Simulation summary

Pd2Co7Sn3 in P3m1 was studied in rSCAN, where its calculated band gap equals 0.00 eV.